## Mo₂SeTe₃ [P3m1]
PBE+D3(BJ) results
hole mass (harmonic mean over directions): 1.716 m_e